Relaxed structures from a DFT study of CH3CHOH adsorbed on Ir(111) precovered with 7.8 Cl per nm²

They can include metastable forms and reference structures, such as a clean host or a free molecule. Learned potentials proposed many of the starting structures, and made any amorphous part.

A slab (C2Cl8H5Ir96O), relaxed in rev-vdW-DF2 with the first 64 atoms held:
112
Lattice="10.9144 0 0 -5.4572 9.4522 0 0 0 30" pbc="T T F"
Ir 1.364 0.788 6
Ir 4.093 0.788 6
Ir 6.822 0.788 6
Ir 9.55 0.788 6
Ir 0 3.151 6
Ir 2.729 3.151 6
Ir 5.457 3.151 6
Ir 8.186 3.151 6
Ir -1.364 5.514 6
Ir 1.364 5.514 6
Ir 4.093 5.514 6
Ir 6.822 5.514 6
Ir -2.729 7.877 6
Ir 0 7.877 6
Ir 2.729 7.877 6
Ir 5.457 7.877 6
Ir 0 0 8.228
Ir 2.729 0 8.228
Ir 5.457 0 8.228
Ir 8.186 0 8.228
Ir -1.364 2.363 8.228
Ir 1.364 2.363 8.228
Ir 4.093 2.363 8.228
Ir 6.822 2.363 8.228
Ir -2.729 4.726 8.228
Ir 0 4.726 8.228
Ir 2.729 4.726 8.228
Ir 5.457 4.726 8.228
Ir -4.093 7.089 8.228
Ir -1.364 7.089 8.228
Ir 1.364 7.089 8.228
Ir 4.093 7.089 8.228
Ir 0 1.575 10.456
Ir 2.729 1.575 10.456
Ir 5.457 1.575 10.456
Ir 8.186 1.575 10.456
Ir -1.364 3.938 10.456
Ir 1.364 3.938 10.456
Ir 4.093 3.938 10.456
Ir 6.822 3.938 10.456
Ir -2.729 6.301 10.456
Ir 0 6.301 10.456
Ir 2.729 6.301 10.456
Ir 5.457 6.301 10.456
Ir -4.093 8.665 10.456
Ir -1.364 8.665 10.456
Ir 1.364 8.665 10.456
Ir 4.093 8.665 10.456
Ir 1.364 0.788 12.684
Ir 4.093 0.788 12.684
Ir 6.822 0.788 12.684
Ir 9.55 0.788 12.684
Ir 0 3.151 12.684
Ir 2.729 3.151 12.684
Ir 5.457 3.151 12.684
Ir 8.186 3.151 12.684
Ir -1.364 5.514 12.684
Ir 1.364 5.514 12.684
Ir 4.093 5.514 12.684
Ir 6.822 5.514 12.684
Ir -2.729 7.877 12.684
Ir 0 7.877 12.684
Ir 2.729 7.877 12.684
Ir 5.457 7.877 12.684
Ir 2.734 0.011 14.894
Ir 1.378 2.358 14.897
Ir 9.545 2.356 14.877
Ir -2.72 4.729 14.945
Ir 0.006 4.726 14.902
Ir 2.74 4.713 14.891
Ir -1.351 7.084 14.89
Ir 1.382 7.078 14.915
Ir 4.105 7.09 14.928
Ir 6.812 7.084 14.891
Ir -5.449 9.448 14.939
Ir 2.731 9.443 14.88
Ir -0.006 9.45 14.92
Ir 4.113 2.361 14.966
Ir 6.826 2.362 14.953
Ir 5.476 4.724 14.966
Ir 1.396 3.95 17.036
Ir 1.369 8.641 17.033
Ir 5.478 1.548 17.143
Ir 8.209 1.544 17.072
Ir 0.01 1.555 17.052
Ir -1.367 3.943 17.057
Ir 4.11 3.939 17.1
Ir -2.71 6.281 17.059
Ir 0.023 6.305 17.14
Ir 2.741 6.305 17.081
Ir -4.112 8.681 17.06
Ir -1.329 8.667 17.052
Ir 2.733 1.572 17.152
Ir 6.857 3.931 17.154
Ir 5.468 6.338 17.154
Ir 4.061 8.694 17.209
Cl -2.685 7.885 18.929
Cl -0.188 3.062 18.984
O 8.527 1.147 19.148
Cl 2.965 4.821 19.054
C 3.713 9.274 19.23
Cl 7.258 3.949 19.427
Cl 5.606 1.085 19.452
H 7.585 1.105 19.513
Cl 2.53 1.56 19.466
Cl 0.02 6.315 19.469
Cl 5.533 6.513 19.463
H 10.177 0.011 19.634
H 1.874 8.22 19.751
C 2.889 8.398 20.139
H 3.376 7.429 20.281
H 2.798 8.886 21.127

A slab (C2Cl8H5Ir96O), relaxed in rev-vdW-DF2 with the first 64 atoms held:
112
Lattice="10.9144 0 0 -5.4572 9.4522 0 0 0 30" pbc="T T F"
Ir 1.364 0.788 6
Ir 4.093 0.788 6
Ir 6.822 0.788 6
Ir 9.55 0.788 6
Ir 0 3.151 6
Ir 2.729 3.151 6
Ir 5.457 3.151 6
Ir 8.186 3.151 6
Ir -1.364 5.514 6
Ir 1.364 5.514 6
Ir 4.093 5.514 6
Ir 6.822 5.514 6
Ir -2.729 7.877 6
Ir 0 7.877 6
Ir 2.729 7.877 6
Ir 5.457 7.877 6
Ir 0 0 8.228
Ir 2.729 0 8.228
Ir 5.457 0 8.228
Ir 8.186 0 8.228
Ir -1.364 2.363 8.228
Ir 1.364 2.363 8.228
Ir 4.093 2.363 8.228
Ir 6.822 2.363 8.228
Ir -2.729 4.726 8.228
Ir 0 4.726 8.228
Ir 2.729 4.726 8.228
Ir 5.457 4.726 8.228
Ir -4.093 7.089 8.228
Ir -1.364 7.089 8.228
Ir 1.364 7.089 8.228
Ir 4.093 7.089 8.228
Ir 0 1.575 10.456
Ir 2.729 1.575 10.456
Ir 5.457 1.575 10.456
Ir 8.186 1.575 10.456
Ir -1.364 3.938 10.456
Ir 1.364 3.938 10.456
Ir 4.093 3.938 10.456
Ir 6.822 3.938 10.456
Ir -2.729 6.301 10.456
Ir 0 6.301 10.456
Ir 2.729 6.301 10.456
Ir 5.457 6.301 10.456
Ir -4.093 8.665 10.456
Ir -1.364 8.665 10.456
Ir 1.364 8.665 10.456
Ir 4.093 8.665 10.456
Ir 1.364 0.788 12.684
Ir 4.093 0.788 12.684
Ir 6.822 0.788 12.684
Ir 9.55 0.788 12.684
Ir 0 3.151 12.684
Ir 2.729 3.151 12.684
Ir 5.457 3.151 12.684
Ir 8.186 3.151 12.684
Ir -1.364 5.514 12.684
Ir 1.364 5.514 12.684
Ir 4.093 5.514 12.684
Ir 6.822 5.514 12.684
Ir -2.729 7.877 12.684
Ir 0 7.877 12.684
Ir 2.729 7.877 12.684
Ir 5.457 7.877 12.684
Ir 2.735 0.013 14.908
Ir 8.193 0.014 14.908
Ir 4.108 2.349 14.898
Ir -1.352 2.353 14.899
Ir 1.361 2.35 14.896
Ir 6.815 2.35 14.899
Ir -2.721 4.741 14.906
Ir 2.736 4.732 14.893
Ir 5.463 4.706 14.95
Ir -1.351 7.078 14.898
Ir 1.358 7.075 14.896
Ir 4.104 7.077 14.896
Ir 6.815 7.078 14.898
Ir 0.006 4.704 14.953
Ir 0.005 9.43 14.955
Ir 5.46 9.432 14.962
Ir 2.737 6.264 17.043
Ir 2.738 1.546 17.061
Ir 5.472 1.546 17.149
Ir 8.198 1.546 17.064
Ir -1.336 3.936 17.077
Ir 1.357 3.935 17.074
Ir 4.122 3.935 17.073
Ir 6.813 3.937 17.068
Ir -2.721 6.276 17.059
Ir 0.015 6.273 17.149
Ir 5.464 6.276 17.143
Ir -4.103 8.663 17.08
Ir -1.337 8.661 17.078
Ir 1.357 8.659 17.074
Ir 4.116 8.662 17.084
Ir 0.01 1.546 17.161
Cl 2.763 3.226 18.986
Cl 8.191 3.262 18.991
Cl -2.724 7.913 18.991
Cl 2.7 7.905 19.033
Cl 5.456 1.338 19.484
Cl 5.472 6.037 19.48
Cl 0.009 6.069 19.487
Cl 0.146 1.451 19.58
H 9.481 1.135 20.501
O 8.543 0.901 20.907
H 5.033 8.525 21.068
C 3.003 9.159 21.346
H 1.983 8.855 21.614
H 3.917 7.272 21.72
C 4.167 8.339 21.718
H 4.447 8.628 22.751

A slab (C2Cl8H5Ir96O), relaxed in rev-vdW-DF2 with the first 64 atoms held:
112
Lattice="10.9144 0 0 -5.4572 9.4522 0 0 0 30" pbc="T T F"
Ir 1.364 0.788 6
Ir 4.093 0.788 6
Ir 6.822 0.788 6
Ir 9.55 0.788 6
Ir 0 3.151 6
Ir 2.729 3.151 6
Ir 5.457 3.151 6
Ir 8.186 3.151 6
Ir -1.364 5.514 6
Ir 1.364 5.514 6
Ir 4.093 5.514 6
Ir 6.822 5.514 6
Ir -2.729 7.877 6
Ir 0 7.877 6
Ir 2.729 7.877 6
Ir 5.457 7.877 6
Ir 0 0 8.228
Ir 2.729 0 8.228
Ir 5.457 0 8.228
Ir 8.186 0 8.228
Ir -1.364 2.363 8.228
Ir 1.364 2.363 8.228
Ir 4.093 2.363 8.228
Ir 6.822 2.363 8.228
Ir -2.729 4.726 8.228
Ir 0 4.726 8.228
Ir 2.729 4.726 8.228
Ir 5.457 4.726 8.228
Ir -4.093 7.089 8.228
Ir -1.364 7.089 8.228
Ir 1.364 7.089 8.228
Ir 4.093 7.089 8.228
Ir 0 1.575 10.456
Ir 2.729 1.575 10.456
Ir 5.457 1.575 10.456
Ir 8.186 1.575 10.456
Ir -1.364 3.938 10.456
Ir 1.364 3.938 10.456
Ir 4.093 3.938 10.456
Ir 6.822 3.938 10.456
Ir -2.729 6.301 10.456
Ir 0 6.301 10.456
Ir 2.729 6.301 10.456
Ir 5.457 6.301 10.456
Ir -4.093 8.665 10.456
Ir -1.364 8.665 10.456
Ir 1.364 8.665 10.456
Ir 4.093 8.665 10.456
Ir 1.364 0.788 12.684
Ir 4.093 0.788 12.684
Ir 6.822 0.788 12.684
Ir 9.55 0.788 12.684
Ir 0 3.151 12.684
Ir 2.729 3.151 12.684
Ir 5.457 3.151 12.684
Ir 8.186 3.151 12.684
Ir -1.364 5.514 12.684
Ir 1.364 5.514 12.684
Ir 4.093 5.514 12.684
Ir 6.822 5.514 12.684
Ir -2.729 7.877 12.684
Ir 0 7.877 12.684
Ir 2.729 7.877 12.684
Ir 5.457 7.877 12.684
Ir 2.735 0.014 14.909
Ir 8.196 0.014 14.908
Ir -1.354 2.354 14.894
Ir 1.359 2.352 14.898
Ir 4.106 2.352 14.898
Ir 6.814 2.35 14.897
Ir -2.722 4.737 14.897
Ir 2.736 4.741 14.906
Ir 5.461 4.707 14.948
Ir -1.352 7.078 14.895
Ir 1.359 7.078 14.898
Ir 4.107 7.081 14.898
Ir 6.815 7.077 14.897
Ir 0.005 4.706 14.953
Ir 0.008 9.432 14.951
Ir 5.464 9.433 14.966
Ir -2.72 6.269 17.047
Ir 2.736 1.543 17.066
Ir 5.468 1.545 17.148
Ir 8.195 1.548 17.063
Ir -1.339 3.938 17.074
Ir 1.357 3.938 17.072
Ir 4.121 3.935 17.071
Ir 6.811 3.934 17.067
Ir 0.01 6.276 17.149
Ir 2.738 6.277 17.058
Ir 5.47 6.272 17.141
Ir -4.1 8.662 17.087
Ir -1.335 8.662 17.07
Ir 1.357 8.662 17.075
Ir 4.123 8.665 17.089
Ir 0.013 1.551 17.161
Cl 2.753 3.234 18.996
Cl 8.159 3.228 18.982
Cl -2.72 7.856 19.024
Cl 2.745 7.917 18.994
Cl 5.482 1.349 19.489
Cl 5.456 5.98 19.468
Cl 0.012 6.07 19.485
Cl -0.06 1.644 19.582
H 0.287 0.138 20.557
H 2.403 1.115 20.795
O -4.937 8.707 21.081
H -1.748 9.443 21.327
C -3.714 8.624 21.419
C 2.672 0.31 21.491
H -3.43 7.643 21.825
H 2.607 0.713 22.522

A slab (Cl8Ir96), relaxed in rev-vdW-DF2 with the first 64 atoms held:
104
Lattice="10.9144 0 0 -5.4572 9.4522 0 0 0 30" pbc="T T F"
Ir 1.364 0.788 6
Ir 4.093 0.788 6
Ir 6.822 0.788 6
Ir 9.55 0.788 6
Ir 0 3.151 6
Ir 2.729 3.151 6
Ir 5.457 3.151 6
Ir 8.186 3.151 6
Ir -1.364 5.514 6
Ir 1.364 5.514 6
Ir 4.093 5.514 6
Ir 6.822 5.514 6
Ir -2.729 7.877 6
Ir 0 7.877 6
Ir 2.729 7.877 6
Ir 5.457 7.877 6
Ir 0 0 8.228
Ir 2.729 0 8.228
Ir 5.457 0 8.228
Ir 8.186 0 8.228
Ir -1.364 2.363 8.228
Ir 1.364 2.363 8.228
Ir 4.093 2.363 8.228
Ir 6.822 2.363 8.228
Ir -2.729 4.726 8.228
Ir 0 4.726 8.228
Ir 2.729 4.726 8.228
Ir 5.457 4.726 8.228
Ir -4.093 7.089 8.228
Ir -1.364 7.089 8.228
Ir 1.364 7.089 8.228
Ir 4.093 7.089 8.228
Ir 0 1.575 10.456
Ir 2.729 1.575 10.456
Ir 5.457 1.575 10.456
Ir 8.186 1.575 10.456
Ir -1.364 3.938 10.456
Ir 1.364 3.938 10.456
Ir 4.093 3.938 10.456
Ir 6.822 3.938 10.456
Ir -2.729 6.301 10.456
Ir 0 6.301 10.456
Ir 2.729 6.301 10.456
Ir 5.457 6.301 10.456
Ir -4.093 8.665 10.456
Ir -1.364 8.665 10.456
Ir 1.364 8.665 10.456
Ir 4.093 8.665 10.456
Ir 1.364 0.788 12.684
Ir 4.093 0.788 12.684
Ir 6.822 0.788 12.684
Ir 9.55 0.788 12.684
Ir 0 3.151 12.684
Ir 2.729 3.151 12.684
Ir 5.457 3.151 12.684
Ir 8.186 3.151 12.684
Ir -1.364 5.514 12.684
Ir 1.364 5.514 12.684
Ir 4.093 5.514 12.684
Ir 6.822 5.514 12.684
Ir -2.729 7.877 12.684
Ir 0 7.877 12.684
Ir 2.729 7.877 12.684
Ir 5.457 7.877 12.684
Ir 0.024 0.014 14.942
Ir 2.733 0.012 14.892
Ir 1.374 2.365 14.923
Ir 4.117 2.36 14.943
Ir 6.829 2.38 14.901
Ir 9.54 2.354 14.911
Ir 0.007 4.724 14.925
Ir 2.731 4.719 14.859
Ir 5.474 4.738 14.946
Ir -4.086 7.082 14.881
Ir -1.349 7.075 14.896
Ir 1.367 7.102 14.939
Ir 4.093 7.087 14.888
Ir -0.007 9.444 14.905
Ir 2.751 9.441 14.906
Ir -2.713 4.73 14.966
Ir 1.406 3.948 17.043
Ir -4.076 8.697 17.047
Ir -0.004 1.567 17.114
Ir 5.452 1.582 17.073
Ir 8.203 1.565 17.057
Ir -1.36 3.917 17.109
Ir 4.113 3.939 17.079
Ir -2.712 6.276 17.078
Ir 0.019 6.297 17.146
Ir 2.728 6.292 17.055
Ir 5.451 6.313 17.091
Ir 1.378 8.64 17.08
Ir 4.105 8.649 17.101
Ir -1.331 8.671 17.06
Ir 2.75 1.575 17.155
Ir 6.83 3.952 17.159
Cl 6.838 0.737 19.004
Cl 2.851 4.741 19.019
Cl -2.717 7.849 18.955
Cl -0.578 2.789 19.139
Cl 4.808 7.573 19.156
Cl 2.843 1.558 19.476
Cl 6.804 4.105 19.471
Cl 0.078 6.358 19.468
